Computed values

rhombohedral Cu3Au5S4 [R-3, No. 148], temperature: 300 by Boltzmann equation in PET-MAD, on a structure that the potential relaxed and DFT didn't => mean ratio of phonon linewidth to phonon frequency at 300 K from the Boltzmann equation with MLIP force constants 32.70 %
tetragonal lead(II) tellurite (PbTeO3) [P41, No. 76], temperature: 300 by Boltzmann equation in PET-MAD, on a structure that the potential relaxed and DFT didn't => mean ratio of phonon linewidth to phonon frequency at 300 K from the Boltzmann equation with MLIP force constants 8.85 %
Li3Ag4Fe2Cr3O16 [Cm], temperature: 300 by Boltzmann equation in PET-OMat, on a structure that the potential relaxed and DFT didn't => mean ratio of phonon linewidth to phonon frequency at 300 K from the Boltzmann equation with MLIP force constants 48.65 %
NaBaI3 [Pnma], temperature: 300 by Boltzmann equation in PET-MAD, on a structure that the potential relaxed and DFT didn't => mean ratio of phonon linewidth to phonon frequency at 300 K from the Boltzmann equation with MLIP force constants 9.20 %
orthorhombic KBeHCl2 [Pnma, No. 62], temperature: 300 by Boltzmann equation in PET-MAD, on a structure that the potential relaxed and DFT didn't => mean ratio of phonon linewidth to phonon frequency at 300 K from the Boltzmann equation with MLIP force constants 8.17 %
monoclinic Ag2Ni2Mn3FePd2(PO4)6 [C2, No. 5], temperature: 300 by Boltzmann equation in PET-OMat, on a structure that the potential relaxed and DFT didn't => mean ratio of phonon linewidth to phonon frequency at 300 K from the Boltzmann equation with MLIP force constants 3.70 %, relative coherence contribution to the lattice thermal conductivity at 300 K (BTE, machine-learned potential) 46.71 %, four-phonon scattering rate normalized to the total rate for heat-carrying phonons at 300 K (BTE with MLP force constants) 9.5 %, mean free path above which phonons carry half of the heat at 300 K (Boltzmann transport, machine-learned potential) 3.5 nm
trigonal Ba4SrV3O12I [P-3, No. 147], temperature: 300 by Boltzmann equation in PET-MAD, on a structure that the potential relaxed and DFT didn't => mean ratio of phonon linewidth to phonon frequency at 300 K from the Boltzmann equation with MLIP force constants 10.52 %
orthorhombic Mg6Ge2C3 [Immm, No. 71], temperature: 300 by Boltzmann equation in PET-MAD, on a structure that the potential relaxed and DFT didn't => mean ratio of phonon linewidth to phonon frequency at 300 K from the Boltzmann equation with MLIP force constants 2.08 %, relative coherence contribution to the lattice thermal conductivity at 300 K (BTE, machine-learned potential) 14.90 %, four-phonon scattering rate normalized to the total rate for heat-carrying phonons at 300 K (BTE with MLP force constants) 7.3 %, mean free path above which phonons carry half of the heat at 300 K (Boltzmann transport, machine-learned potential) 46.0 nm
rhombohedral NiPtO3 [R-3, No. 148], temperature: 300 by Boltzmann equation in PET-OMat, on a structure that the potential relaxed and DFT didn't => mean ratio of phonon linewidth to phonon frequency at 300 K from the Boltzmann equation with MLIP force constants 0.89 %, relative coherence contribution to the lattice thermal conductivity at 300 K (BTE, machine-learned potential) 0.88 %, four-phonon scattering rate normalized to the total rate for heat-carrying phonons at 300 K (BTE with MLP force constants) 5.7 %, mean free path above which phonons carry half of the heat at 300 K (Boltzmann transport, machine-learned potential) 99.4 nm
rhombohedral Tl3La3Sc4S12 [R3, No. 146], temperature: 300 by Boltzmann equation in PET-MAD, on a structure that the potential relaxed and DFT didn't => mean ratio of phonon linewidth to phonon frequency at 300 K from the Boltzmann equation with MLIP force constants 29.38 %
tetragonal AgZnAuSiTe4 [I-4, No. 82], temperature: 300 by Boltzmann equation in PET-OMat, on a structure that the potential relaxed and DFT didn't => mean ratio of phonon linewidth to phonon frequency at 300 K from the Boltzmann equation with MLIP force constants 9.56 %
monoclinic magnesium dimolybdate (MgMo2O7) [P21/c, No. 14], temperature: 300 by Boltzmann equation in PET-MAD, on a structure that the potential relaxed and DFT didn't => mean ratio of phonon linewidth to phonon frequency at 300 K from the Boltzmann equation with MLIP force constants 8.73 %
NaTlZnSiTe4 [I222], temperature: 300 by Boltzmann equation in PET-MAD, on a structure that the potential relaxed and DFT didn't => mean ratio of phonon linewidth to phonon frequency at 300 K from the Boltzmann equation with MLIP force constants 17.57 %
GeV2O6 [C2/m], temperature: 300 by Boltzmann equation in PET-OMat, on a structure that the potential relaxed and DFT didn't => mean ratio of phonon linewidth to phonon frequency at 300 K from the Boltzmann equation with MLIP force constants 1.69 %, relative coherence contribution to the lattice thermal conductivity at 300 K (BTE, machine-learned potential) 2.73 %, four-phonon scattering rate normalized to the total rate for heat-carrying phonons at 300 K (BTE with MLP force constants) 3.9 %, mean free path above which phonons carry half of the heat at 300 K (Boltzmann transport, machine-learned potential) 47.6 nm
orthorhombic Tl3CuO2 [P212121, No. 19], temperature: 300 by Boltzmann equation in PET-MAD, on a structure that the potential relaxed and DFT didn't => mean ratio of phonon linewidth to phonon frequency at 300 K from the Boltzmann equation with MLIP force constants 12.20 %
monoclinic caesium tungstate (Cs2WO4) [C2/m, No. 12], temperature: 300 by Boltzmann equation in PET-MAD, on a structure that the potential relaxed and DFT didn't => mean ratio of phonon linewidth to phonon frequency at 300 K from the Boltzmann equation with MLIP force constants 17.31 %
tetragonal AgAuGaAlTe4 [I-4, No. 82], temperature: 300 by Boltzmann equation in PET-MAD, on a structure that the potential relaxed and DFT didn't => mean ratio of phonon linewidth to phonon frequency at 300 K from the Boltzmann equation with MLIP force constants 15.70 %
trigonal potassium pentavanadate (K3V5O14) [P31m, No. 157], temperature: 300 by Boltzmann equation in PET-MAD, on a structure that the potential relaxed and DFT didn't => mean ratio of phonon linewidth to phonon frequency at 300 K from the Boltzmann equation with MLIP force constants 11.15 %
orthorhombic diboron trioxide (B2O3) [Fdd2, No. 43], temperature: 300 by Boltzmann equation in PET-MAD, on a structure that the potential relaxed and DFT didn't => mean ratio of phonon linewidth to phonon frequency at 300 K from the Boltzmann equation with MLIP force constants 14.76 %
CaSn4Se5 [R-3m], temperature: 300 by Boltzmann equation in PET-MAD, on a structure that the potential relaxed and DFT didn't => mean ratio of phonon linewidth to phonon frequency at 300 K from the Boltzmann equation with MLIP force constants 24.36 %
CaPtSn2O6 [Cmmm], temperature: 300 by Boltzmann equation in PET-MAD, on a structure that the potential relaxed and DFT didn't => mean ratio of phonon linewidth to phonon frequency at 300 K from the Boltzmann equation with MLIP force constants 1.27 %, relative coherence contribution to the lattice thermal conductivity at 300 K (BTE, machine-learned potential) 1.43 %, four-phonon scattering rate normalized to the total rate for heat-carrying phonons at 300 K (BTE with MLP force constants) 5.2 %, mean free path above which phonons carry half of the heat at 300 K (Boltzmann transport, machine-learned potential) 95.8 nm
monoclinic Ni2(AsO4)F [Cc, No. 9], temperature: 300 by Boltzmann equation in PET-OMat, on a structure that the potential relaxed and DFT didn't => mean ratio of phonon linewidth to phonon frequency at 300 K from the Boltzmann equation with MLIP force constants 2.21 %, relative coherence contribution to the lattice thermal conductivity at 300 K (BTE, machine-learned potential) 14.10 %, four-phonon scattering rate normalized to the total rate for heat-carrying phonons at 300 K (BTE with MLP force constants) 5.4 %, mean free path above which phonons carry half of the heat at 300 K (Boltzmann transport, machine-learned potential) 33.1 nm
orthorhombic Cs3TaO4 [Pnma, No. 62], temperature: 300 by Boltzmann equation in PET-MAD, on a structure that the potential relaxed and DFT didn't => mean ratio of phonon linewidth to phonon frequency at 300 K from the Boltzmann equation with MLIP force constants 22.00 %
MgMnO3 [R-3], temperature: 300 by Boltzmann equation in PET-OMat, on a structure that the potential relaxed and DFT didn't => mean ratio of phonon linewidth to phonon frequency at 300 K from the Boltzmann equation with MLIP force constants 0.90 %, relative coherence contribution to the lattice thermal conductivity at 300 K (BTE, machine-learned potential) 2.00 %, four-phonon scattering rate normalized to the total rate for heat-carrying phonons at 300 K (BTE with MLP force constants) 5.0 %, mean free path above which phonons carry half of the heat at 300 K (Boltzmann transport, machine-learned potential) 43.7 nm
tetragonal CuInGe2N4 [I-4, No. 82], temperature: 300, grain: 20 by Boltzmann equation in PET-MAD, on a structure that the potential relaxed and DFT didn't => mean ratio of phonon linewidth to phonon frequency at 300 K from the Boltzmann equation with MLIP force constants 1.42 %, relative coherence contribution to the lattice thermal conductivity at 300 K (BTE, machine-learned potential) 1.05 %, four-phonon scattering rate normalized to the total rate for heat-carrying phonons at 300 K (BTE with MLP force constants) 19.6 %, mean free path above which phonons carry half of the heat at 300 K (Boltzmann transport, machine-learned potential) 155.9 nm
Pb5TeS4 [R-3m], temperature: 300 by Boltzmann equation in PET-MAD, on a structure that the potential relaxed and DFT didn't => mean ratio of phonon linewidth to phonon frequency at 300 K from the Boltzmann equation with MLIP force constants 17.32 %
cubic Cs2Si2Te2S3 [P213, No. 198], temperature: 300 by Boltzmann equation in PET-MAD, on a structure that the potential relaxed and DFT didn't => mean ratio of phonon linewidth to phonon frequency at 300 K from the Boltzmann equation with MLIP force constants 9.51 %
monoclinic GdBiTi2O7 [P21, No. 4], temperature: 300 by Boltzmann equation in PET-OMat, on a structure that the potential relaxed and DFT didn't => mean ratio of phonon linewidth to phonon frequency at 300 K from the Boltzmann equation with MLIP force constants 5.58 %, relative coherence contribution to the lattice thermal conductivity at 300 K (BTE, machine-learned potential) 70.95 %, four-phonon scattering rate normalized to the total rate for heat-carrying phonons at 300 K (BTE with MLP force constants) 11.6 %, mean free path above which phonons carry half of the heat at 300 K (Boltzmann transport, machine-learned potential) 1.4 nm
tetragonal RbIn5Te8 [I-4m2, No. 119], temperature: 300 by Boltzmann equation in PET-MAD, on a structure that the potential relaxed and DFT didn't => mean ratio of phonon linewidth to phonon frequency at 300 K from the Boltzmann equation with MLIP force constants 8.66 %
orthorhombic Cs2ZnGeO4 [Pca21, No. 29], temperature: 300 by Boltzmann equation in PET-OMat, on a structure that the potential relaxed and DFT didn't => mean ratio of phonon linewidth to phonon frequency at 300 K from the Boltzmann equation with MLIP force constants 13.82 %
orthorhombic germylpotassium (KGeH3) [Pnma, No. 62], temperature: 300 by Boltzmann equation in PET-MAD, on a structure that the potential relaxed and DFT didn't => mean ratio of phonon linewidth to phonon frequency at 300 K from the Boltzmann equation with MLIP force constants 17.69 %
orthorhombic BaSn5S6 [Pmn21, No. 31], temperature: 300 by Boltzmann equation in PET-MAD, on a structure that the potential relaxed and DFT didn't => mean ratio of phonon linewidth to phonon frequency at 300 K from the Boltzmann equation with MLIP force constants 19.77 %